Relaxed structures from a DFT study of CF2 adsorbed on fluorinated bixbyite Y2O3(111), with 9.3 F per nm²

They can include metastable forms and reference structures, such as a clean host or a free molecule. Learned potentials proposed many of the starting structures, and made any amorphous part.

A slab (CF20O63Y48), relaxed in r2SCAN+rVV10 with the first 40 atoms held:
132
Lattice="14.9658 0 0 -7.4829 12.9608 0 0 0 25" pbc="T T F"
O -0.028 6.558 5
O -1.793 9.699 5
O 1.81 9.658 5.001
O 3.585 6.307 5.317
O -3.818 6.697 5.316
O 0.222 12.912 5.317
O 9.199 3.11 5.449
O 7.665 6.412 5.45
O 10.955 0.029 5.457
O 5.573 3.434 5.451
O 2.027 3.454 5.459
O 9.457 9.473 5.458
Y 7.277 2.026 5.811
Y 9.565 5.29 5.811
Y 5.596 5.64 5.811
Y -0.003 8.639 5.75
Y -1.866 5.791 5.893
Y 3.393 8.45 5.894
Y -1.538 11.675 5.894
Y 11.103 2.109 6.04
Y 3.754 2.286 6.041
Y 1.62 5.535 6.039
Y 7.582 8.562 6.041
Y -3.504 8.785 6.039
Y 1.873 11.597 6.039
Y 0.318 2.337 6.259
Y -5.621 11.512 6.259
Y 5.294 12.068 6.259
O 1.976 0.774 6.368
O 13.301 1.325 6.368
O 7.161 10.857 6.368
O 5.379 0.816 6.641
O 11.563 4.25 6.64
O 5.496 7.889 6.642
O -0.355 4.382 6.806
O 3.86 10.463 6.805
O -3.515 11.072 6.805
O -1.696 7.598 7.076
O 1.743 7.694 7.076
O -0.058 10.624 7.076
O 7.541 2.286 7.983
O 5.674 5.312 7.97
O 9.224 5.399 7.976
O 11.061 1.887 8.204
O 3.562 2.442 8.222
O 7.795 8.629 8.212
O 1.982 5.157 8.347
O -4.036 8.651 8.35
O 2.057 12.109 8.334
O 0.313 2.214 8.428
O -5.743 11.554 8.422
O 5.407 12.133 8.424
Y 11.026 4.183 8.814
Y 5.819 7.454 8.819
Y 2.044 0.863 8.871
Y 5.58 1.315 8.922
Y 13.186 1.347 8.868
Y 7.2 10.751 8.858
Y 0.021 4.367 9.014
Y -3.705 10.761 8.998
Y 3.692 10.782 8.993
Y 9.122 1.183 9.101
Y 7.482 4.317 9.148
Y 3.937 4.466 9.126
Y 9.363 7.303 9.123
Y 1.854 7.3 9.198
Y -2.101 7.697 9.194
Y 0.245 10.909 9.182
O -3.546 12.905 9.634
F 0.001 0.004 9.708
O 7.263 0.022 9.722
O -1.98 3.485 9.658
O -0.193 6.543 9.7
O 1.927 9.529 9.704
O 5.465 9.513 9.677
O -1.719 9.841 9.68
O 11.288 6.225 9.83
O 3.916 6.674 9.826
O 5.676 3.297 9.892
O 9.339 3.303 9.941
O 7.419 6.421 9.954
O 12.945 1.019 11.176
O 1.863 1.208 11.248
O 7.575 10.731 11.204
O 0.185 4.226 11.319
O -3.904 10.661 11.299
O 3.759 11.024 11.288
O 9.442 0.942 11.357
O 3.549 4.277 11.379
O 9.383 7.718 11.361
O 5.591 1.126 11.494
O 1.82 7.461 11.505
O -1.953 7.659 11.507
O 0.105 10.837 11.495
F 11.164 4.285 11.643
F 5.66 7.573 11.624
O 7.49 4.292 11.668
Y 3.741 0.024 11.838
Y -1.819 3.211 11.835
Y 5.607 9.823 11.834
Y -0.068 6.46 11.942
Y -1.836 9.795 11.928
Y 0.027 0 11.979
Y 7.413 0.015 11.952
Y 5.548 3.232 12.036
Y 3.652 6.419 12.017
Y -3.748 6.578 12.021
Y 1.908 9.695 11.952
Y 9.276 3.129 12.079
Y 7.557 6.432 12.085
Y 11.231 0.012 12.264
Y 9.337 9.746 12.258
Y 1.845 3.184 12.417
F -1.879 5.33 12.896
F 3.812 8.729 12.906
F -0.001 8.653 13.021
F -1.986 11.844 12.968
F 5.703 11.833 13.012
F -5.608 11.912 12.989
F 7.6 2.012 13.145
F 3.792 2.144 13.097
O -0.291 2.24 13.106
F 11.246 2.174 13.093
F 5.502 5.462 13.055
F 9.43 5.523 13.093
F 7.435 8.686 13.102
F 1.858 5.384 13.218
F -3.841 8.642 13.228
F 2.022 11.814 13.222
C 0.115 1.35 14.031
F 1.527 2.032 14.408
F -0.559 1.573 15.189

A slab (CF20O63Y48), relaxed in r2SCAN+rVV10 with the first 40 atoms held:
132
Lattice="14.9658 0 0 -7.4829 12.9608 0 0 0 25" pbc="T T F"
O -0.028 6.558 5
O -1.793 9.699 5
O 1.81 9.658 5.001
O 3.585 6.307 5.317
O -3.818 6.697 5.316
O 0.222 12.912 5.317
O 9.199 3.11 5.449
O 7.665 6.412 5.45
O 10.955 0.029 5.457
O 5.573 3.434 5.451
O 2.027 3.454 5.459
O 9.457 9.473 5.458
Y 7.277 2.026 5.811
Y 9.565 5.29 5.811
Y 5.596 5.64 5.811
Y -0.003 8.639 5.75
Y -1.866 5.791 5.893
Y 3.393 8.45 5.894
Y -1.538 11.675 5.894
Y 11.103 2.109 6.04
Y 3.754 2.286 6.041
Y 1.62 5.535 6.039
Y 7.582 8.562 6.041
Y -3.504 8.785 6.039
Y 1.873 11.597 6.039
Y 0.318 2.337 6.259
Y -5.621 11.512 6.259
Y 5.294 12.068 6.259
O 1.976 0.774 6.368
O 13.301 1.325 6.368
O 7.161 10.857 6.368
O 5.379 0.816 6.641
O 11.563 4.25 6.64
O 5.496 7.889 6.642
O -0.355 4.382 6.806
O 3.86 10.463 6.805
O -3.515 11.072 6.805
O -1.696 7.598 7.076
O 1.743 7.694 7.076
O -0.058 10.624 7.076
O 7.548 2.275 7.986
O 5.678 5.315 7.967
O 9.217 5.401 7.97
O 11.066 1.885 8.214
O 3.57 2.448 8.212
O 7.79 8.627 8.202
O -4.042 8.65 8.333
O 2.051 12.109 8.341
O 0.315 2.213 8.429
O 1.974 5.148 8.36
O -5.742 11.551 8.41
O 5.401 12.148 8.433
Y 2.069 0.86 8.828
Y 11.013 4.191 8.815
Y 5.816 7.46 8.82
Y 7.197 10.734 8.829
Y 5.599 1.31 8.919
Y 13.185 1.361 8.884
Y 0.003 4.357 9.012
Y -3.711 10.752 8.989
Y 3.689 10.803 9.025
Y 9.129 1.176 9.14
Y 7.484 4.317 9.149
Y 3.954 4.47 9.101
Y 9.358 7.307 9.113
Y 1.846 7.299 9.204
Y -2.107 7.696 9.187
Y 0.236 10.907 9.183
O -1.996 3.497 9.648
O -3.53 12.897 9.611
O 7.263 0.021 9.742
O -0.199 6.514 9.723
O 1.929 9.53 9.711
O 5.461 9.52 9.67
O -1.742 9.835 9.664
F -7.472 12.951 9.659
O 11.278 6.25 9.811
O 3.91 6.675 9.82
O 5.681 3.288 9.894
O 9.33 3.305 9.935
O 7.42 6.428 9.944
O 7.625 10.72 11.134
O 1.889 1.219 11.166
O 13.13 1.09 11.283
O 3.569 4.267 11.344
O -3.922 10.682 11.301
O 9.415 0.968 11.405
O 0.151 4.14 11.382
O 9.374 7.743 11.351
O 3.772 11.013 11.355
O 5.571 1.122 11.523
O 1.806 7.44 11.512
O -1.958 7.66 11.497
O 0.057 10.799 11.459
F 11.117 4.363 11.573
F 5.663 7.571 11.606
O 7.477 4.312 11.653
Y 3.755 0.004 11.811
Y 5.607 9.829 11.836
Y -7.429 12.924 11.847
Y 13.055 3.249 11.858
Y -1.851 9.793 11.924
Y 5.582 3.219 12.045
Y 3.658 6.44 12.011
Y -0.089 6.474 11.957
Y -3.768 6.604 12.014
Y 1.898 9.715 11.961
Y -0.043 12.947 11.979
Y 9.262 3.123 12.078
Y 7.554 6.441 12.078
Y 1.923 3.198 12.258
Y 9.325 9.755 12.255
Y 11.235 0.01 12.511
F -1.912 5.364 12.903
F 3.809 8.685 12.887
F 5.916 11.788 12.934
F 11.234 2.325 12.971
F -0.019 8.627 13.025
F -2.005 11.83 12.975
F -5.659 11.971 13.006
F 7.528 2.059 13.131
F 5.483 5.455 13.051
F 9.415 5.566 13.099
F 7.428 8.706 13.092
F 1.805 11.779 13.106
F 3.691 2.131 13.165
F 1.893 5.322 13.204
F -3.84 8.662 13.218
O 0.417 1.69 13.599
C -0.577 2.388 13.893
F 3.964 12.95 14.506
F -0.654 2.612 15.215
